Calculations on cubic Na8SnSb4 (space group Fd-3m, no. 227) with r2SCAN and r2SCAN+rVV10 yield a static dielectric constant ε_0 of 10.7.
With r2SCAN and r2SCAN+rVV10, we obtain for monoclinic C2H6BaN8O4 (space group C2/c, no. 15) a static dielectric constant ε_0 of 5.8.